1. Bi at the Σ17 (530)[001] symmetric tilt grain boundary in bcc Mo, substituting for Mo 2.6 Å from the boundary plane, one solute atom per 0.87 nm²: r²SCAN (remark: this method missed its lab check) E_seg vs. substitutional solute in bulk Mo (E_seg < 0: segregation favored) -0.22 eV